Q: What does ωB97M-V/C-PCM//B3LYP-D4 give for the aqueous oxidation of the Ge-H bond of GeF3-H by peracetic acid (3 further explicit waters, etchant at 1 mol/L, multistep oxidation) (remark: this method missed its lab check; probably too high, as this functional overestimates saddles with a long O-O bond; ωB97M-V's barriers for Ge and SiGe are far above those from measured etch rates)?
A: The Gibbs free energy barrier at 25 °C (largest rise from the reactants or any preceding minimum) is 110.4 kJ mol⁻¹ and the log10 of the reaction rate per bond in 1/s from the Eyring equation at 25 °C with 1 M etchant is -6.5.

Q: What does r²SCAN molecular dynamics give for the recoil ejection of Cl from the surface of hydroxylated monoclinic HfO2(-111), with 2.3 terminal OH and 2.3 bridging OH per nm², then modified (OH replaced by Cl: 0.8 per nm²) (kick along the outward normal to the Cl atom, which has 3 Cl-Hf bonds to the surface and is outermost, 1.31 nm² cell at 0 K, one trajectory after a recoil of 6.254 eV) (remark: the fragment may still share charge with the slab where its flight was stopped)?
A: The magnetization integrated over the atomic spheres of the Cl at 8.8 fs is 0.00 μ_B, the magnetization integrated over the atomic spheres of the Cl at 19.3 fs is 0.00 μ_B, the magnetization integrated over the atomic spheres of the Cl at 28.3 fs is 0.00 μ_B, the magnetization integrated over the atomic spheres of the Cl at 38.8 fs is 0.00 μ_B and the magnetization integrated over the atomic spheres of the Cl at 50.8 fs is 0.00 μ_B.

Task: estimate the r²SCAN ΔSCF on HSE06 geometries result for a C atom (bonded to 4 Si at 1.85 to 2.12 Å; 3.0 Å from the defect's centre; 5.2 Å into the 4H-SiC from the interface) at a C vacancy (charge -2; 3.8 Å into the 4H-SiC from the interface) in a stack of 4H-SiC(11-20)/SiO2 interface structure (remark: atoms' shifts narrowly missed their lab check; one small model of the interface).
Answer: defect-induced shift in the C 1s binding energy of the same atom -1.40 eV

Q: What does optB86b-vdW on r²SCAN geometries give for Al impurity in VN (P-6m2, #187) (rich limits set by the pure elements or spontaneous vacancies, ignoring other compounds) (remark: not checked against measurements; a structure wasn't relaxed in its final electronic state)?
A: The V-rich equilibrium activation enthalpy of interstitial diffusion, with its most stable site as the zero of energy is 8.32 eV and the N-rich equilibrium activation enthalpy of interstitial diffusion, with its most stable site as the zero of energy is 11.05 eV.